1. Mg4Ce2PtCu (space group Amm2): PET-OMat-S (machine-learned potential) Debye temperature from elastic wave velocities 259.9 K
2. (100)-oriented tetragonal ZnAgSrSi$_2$ surface (space group I$\bar{4}$m2), 4.3 Å thick layer: r2SCAN (remark: doubtful) density of states within about 0.2 eV of the Fermi energy 0.321 states/eV per atom
3. (10$\bar{1}$1)-oriented rhombohedral In$_2$Ni$_2$Mg$_3$ surface (space group R$\bar{3}$m), 11.5 Å thick layer: r2SCAN theoretical E$_{gap}$ 0.00 eV
4. Au$_4$PdSc, (010) film, ~9 Å thick, indexed on the ordered crystal's axes, outermost Au replaced by Zn: HSE06 E$_{vac}$ − E$_F$ 4.22 eV
5. monoclinic AlAgSr$_2$ (space group P2$_1$/m): LDA density of states within about 0.2 eV of the Fermi energy 0.762 states/eV per atom
6. (100)-oriented monoclinic AlAg$_2$ surface (space group C2/c), 14.2 Å thick layer: EAM (force field) specific surface energy 1.09 J/m2
7. tetragonal TiZrBa$_2$N$_4$ (space group P4mm), V$_\text{N}^{0}$ center (next to 1 Ti), cell size N$_{atoms}$ = 32: optPBE-vdW (remark: doubtful) net spin magnetization integrated over the cell 0.408 μB, maximum spin magnetic moment on a single atom 0.063 μB
8. trigonal SnSi$_3$O$_8$ (space group P3): DD-RSH-CAM theoretical E$_{gap}$ 8.87 eV
9. orthorhombic Rh$_5$Ge$_3$ (space group Pbam): HSE06 atomic volume 14.0 Å³/atom
10. cubic CoIr$_7$ (space group Fm$\bar{3}$m), Ni$_\text{Co}$ center, 1 in every 4 substituted: r2SCAN ΔE$_{sub}$ 0.12 eV
11. monoclinic ZrHfO (space group P2/m): MACE-MPA-0 (machine-learned potential) atomic volume 15.7 Å³/atom
12. orthorhombic MgCa$_3$O$_4$ (space group Pmmm), Li$_\text{Mg}$ center, 1 in every 4 substituted: PBEsol (remark: doubtful) net spin magnetization integrated over the cell 0.447 μB, maximum spin magnetic moment on a single atom 0.039 μB
13. tetragonal Nb$_2$TaSi$_2$ (space group P4/mbm), V$_\text{Nb}^{0}$ center, 30-atom supercell, elemental reference states: SevenNet-l3i5 (machine-learned potential) formation energy E$_f$ 2.50 eV
14. tetragonal Ga$_3$Pt$_4$La$_2$Si (space group P$\bar{4}$m2), Pt$_\text{Ga}^{0}$ center (5-fold site), cell size N$_{atoms}$ = 30: HSE06 density of states within about 0.4 eV of the Fermi energy 0.446 states/eV per atom
15. (100)-oriented tetragonal AgAuCa$_6$ surface (space group I4/mmm), 10.4 Å thick layer: HSE06 theoretical E$_{gap}$ 0.00 eV
16. CdO (space group Fm-3m), As substituting for Cd, 1 in 16: r2SCAN+D3(BJ)-ATM density of states within about 0.4 eV of the Fermi energy 0.047 states/eV per atom
17. tetragonal PdTeI (space group P4$_2$/mmc), Se$_\text{Te}$ center, 1 in every 8 substituted: WC (remark: doubtful) density of states within about 0.4 eV of the Fermi energy 0.486 states/eV per atom
18. monoclinic Ni$_3$Mn$_2$ (space group C2/m): BEEF-vdW density of states within about 0.4 eV of the Fermi energy 1.710 states/eV per atom, spin polarization ratio near the Fermi energy -1.20 %, maximum spin magnetic moment on a single atom 0.120 μB
19. (101)-oriented tetragonal Rh$_3$Nb$_2$Mg surface (space group P4/mmm), 11.2 Å thick layer: HSE06 (remark: doubtful: it includes the strain energy of another functional's geometry) specific surface energy 2.04 J/m2
20. cubic Cr$_2$ZnTe$_4$ (space group Fd$\bar{3}$m), Zn$_\text{Cr}^{0}$ center, 28-atom supercell, elemental reference states: SevenNet-l3i5 (machine-learned potential) formation energy E$_f$ 0.25 eV
21. NbIr (space group P4/mmm), Cd substituting for Ir, 1 in 16: r2SCAN+SOC density of states within about 0.4 eV of the Fermi energy 0.728 states/eV per atom
22. AgCu4Zn5 (space group P4/mmm): r2SCAN+SOC density of states within about 0.2 eV of the Fermi energy 0.247 states/eV per atom
23. Ti3Mo2 (space group R-3m), (0001) surface, 4.6 Å film: WC (remark: doubtful: it includes the strain energy of another functional's geometry) specific surface energy 2.46 J/m2
24. CaZn3Al (space group I4mm): PET-MAD-S 1.6 (machine-learned potential) ΔH$_f$ -0.27 eV atom⁻¹
25. orthorhombic SnCdAsSb (space group I2$_1$2$_1$2$_1$): PET-MAD-S 1.6 (machine-learned potential) Hill shear modulus 20.16 GPa, VRH Young's modulus 52.90 GPa, ν$_{VRH}$ 0.312, polycrystalline longitudinal elastic wave velocity v$_l$ 3.615 km s⁻¹, aggregate shear-wave velocity V$_S$ 1.891 km s⁻¹, Debye temperature from elastic wave velocities 199.4 K
26. LiAg3Br4 (space group I-42m), neutral Li vacancy, 32-atom cell, from the pure elements: r2SCAN-L formation energy E$_f$ 3.47 eV
27. cubic Na$_2$KP (space group Fm$\bar{3}$m): LDA (VWN) electron band mass 0.10 m_e
28. rhombohedral TbKS$_2$ (space group R$\bar{3}$m): r2SCAN magnetization M 1.50 Bohr magnetons per atom
29. MgZn2S3 (space group P63mc), Cl substituting for S (next to 3 Mg and 1 Zn), 16.7% Cl: r2SCAN+rVV10 (remark: doubtful: the moment doesn't fit the electron count, so bands are partly filled on this k-mesh) net spin magnetization integrated over the cell 0.714 μB, maximum spin magnetic moment on a single atom 0.116 μB
30. (110)-oriented orthorhombic HfCuTlS$_3$ surface (space group Cmcm), 7.1 Å thick layer: vdW-DF3-opt2 E$_{vac}$ − E$_{CBM}$ 3.83 eV
31. NbPt7 (space group C2/m), neutral Nb-on-Pt antisite (next to 2 Nb and 10 Pt), 32-atom cell, Pt-rich: r2SCAN+SOC (remark: doubtful: it includes the strain energy of another functional's geometry) formation energy E$_f$ 1.67 eV
32. AlIn8As9 (space group Cm), close pair: HISS theoretical widest band gap in the vicinity of the Fermi level 0.970 eV, theoretical ε(lowest unoccupied) − ε(highest occupied) 0.970 eV